Simulation summary

At the DFT-HSE06 level, Cd2Pb3S3Se2 in R-3m (on the lattice of Mg2Pb3S3Se2) shows an onset energy of strong light absorption (abs. coeff. 10/μm) of 2.173 eV, a reflectance R at λ = 589 nm of 41.05 %, a refractive index n (λ = 589 nm) of 4.543, an absorption index k at 589 nm of 0.315, a refractive index n (λ = 193 nm) of 1.127 and an absorption index k at 193 nm of 1.840.

According to DFT-HSE06, ordered CuTe0.25Se0.25S1.5 in P1 has an onset energy of strong light absorption (abs. coeff. 10/μm) of 2.013 eV, a reflectance R at λ = 589 nm of 37.87 %, a refractive index n (λ = 589 nm) of 4.089, an absorption index k at 589 nm of 0.654, a refractive index n (λ = 193 nm) of 2.410 and an absorption index k at 193 nm of 1.452.

According to DFT-r2SCAN, ordered SrHf0.5Ti0.5O3 in P4/mmm (at 7.5 GPa) has an onset energy of strong light absorption (abs. coeff. 10/μm) of 3.725 eV, a reflectance R at λ = 589 nm of 15.02 %, a refractive index n (λ = 589 nm) of 2.265, an absorption index k at 589 nm of 0.000, a refractive index n (λ = 193 nm) of 2.268 and an absorption index k at 193 nm of 0.603.

According to DFT-r2SCAN, Ta2WO8 in P1 (on the lattice of V2WO8) has an onset energy of strong light absorption (abs. coeff. 10/μm) of 3.490 eV, a reflectance R at λ = 589 nm of 17.12 %, a refractive index n (λ = 589 nm) of 2.411, an absorption index k at 589 nm of 0.036, a refractive index n (λ = 193 nm) of 2.025 and an absorption index k at 193 nm of 1.309.

At the DFT-r2SCAN level, MnGa2Se4 in I-4 (+1% uniaxial strain along [001], other dimensions held) shows an onset energy of strong light absorption (abs. coeff. 10/μm) of 2.860 eV, a reflectance R at λ = 589 nm of 24.21 %, a refractive index n (λ = 589 nm) of 2.935, an absorption index k at 589 nm of 0.081, a refractive index n (λ = 193 nm) of 2.134 and an absorption index k at 193 nm of 1.820.

According to DFT-PBEsol, InNbO4 in P2/c has an onset energy of strong light absorption (abs. coeff. 10/μm) of 3.704 eV, a reflectance R at λ = 589 nm of 18.38 %, a refractive index n (λ = 589 nm) of 2.501, an absorption index k at 589 nm of 0.000, a refractive index n (λ = 193 nm) of 1.835 and an absorption index k at 193 nm of 1.251.

At the HSE06+D3(BJ) level, BS in P-3m1 shows an onset energy of strong light absorption (abs. coeff. 10/μm) of 4.720 eV, a reflectance R at λ = 589 nm of 17.81 %, a refractive index n (λ = 589 nm) of 2.460, an absorption index k at 589 nm of 0.000, a refractive index n (λ = 193 nm) of 3.206 and an absorption index k at 193 nm of 1.004.

According to DFT-PBEsol, scheelite YNbO4 (-1% biaxial strain in the (001) plane) has an onset energy of strong light absorption (abs. coeff. 10/μm) of 4.305 eV, a reflectance R at λ = 589 nm of 16.94 %, a refractive index n (λ = 589 nm) of 2.399, an absorption index k at 589 nm of 0.000, a refractive index n (λ = 193 nm) of 2.635 and an absorption index k at 193 nm of 0.983.